Computed values

formula; symmetry; case; functional; result
tetragonal Cs₂Na₂SeIBr; I4mm; -; MACE-MPA-0 (machine-learned potential); "c44 1.81 GPa; Poisson's ratio (Hill) 0.282; longitudinal wave speed c_L in a polycrystal 2.091 km s⁻¹; S-wave velocity of the polycrystalline material 1.152 km s⁻¹; θ_D^el 107.0 K"
tetragonal SrYSi; I4/mmm; -; r2SCAN+SOC; E_f -0.53 eV/atom
chalcopyrite GaSb₀.₅As₀.₅; -; -; DFT (PBEsol); lowest zone-center optical phonon frequency (negative if imaginary) 60.00 cm-1
cubic TiNH; F4̄3m; sheared by +4.5% between the [001] and [110] axes; HSE03; computed band gap 1.12 eV
orthorhombic Ba₂Zn; Amm2; -; MS-B86bl; E_f -0.03 eV/atom
CaLaNiCu; Amm2; -4.5% uniaxial strain along [001], other dimensions held; r2SCAN meta-GGA; "average nearest-neighbor distance ⟨d_NN⟩ 2.741 Å; shortest Ni–X distance (X in the first shell) 2.507 Å; longest Ni bond length in the first coordination shell 2.507 Å"
orthorhombic TaNbGe; Fmmm; uniaxial [001] strain of +1%; HSE06 hybrid DFT; "density of electronic states g(E) within roughly 0.2 eV on either side of the Fermi level 0.483 states/eV per atom; total energy per atom referenced to zero strain 1.302 meV per atom; uniaxial stress σ (positive in tension) 2.754 GPa"
orthorhombic Ba₂AuCu; Amm2; -; DFT (PBEsol); "Poisson's ratio (Hill) 0.298; longitudinal wave speed c_L in a polycrystal 2.473 km s⁻¹; S-wave velocity of the polycrystalline material 1.327 km s⁻¹; θ_D^el 139.9 K"
monoclinic CuZnInSe₃; Cm; -; r2SCAN meta-GGA; E_f -0.64 eV/atom
orthorhombic Ca₂SnTe₃; Immm; -; DFT-LDA; K_0 46 GPa
orthorhombic TaCoNi₂; Fmmm; -; DFT (PBEsol); density of electronic states g(E) within roughly 0.4 eV on either side of the Fermi level 1.091 states/eV per atom
monoclinic Au₂SnBi₂; P2₁/m; -; DFT (PBEsol); avg. distance from Sn to its 3 NNs 2.767 Å
monoclinic SrPd₂Sn₂; C2/m; -; r2SCAN meta-GGA; average volume per atom 23.9 A^3/atom
tetragonal Sc₂InYN₄; P4mm; -; DFT (PBEsol); K_0 182 GPa
tetragonal BeZn₃O₄; I4̄2m; -; MS-PBEl; computed band gap 1.76 eV
MoW2Co; Ama2; -; MS1; net magnetic moment μ 0.48 μB/atom